Computed values

PbSb2Te4 (R-3m); G0W0@r²SCAN; bandgap calculated with G0W0 0.59 eV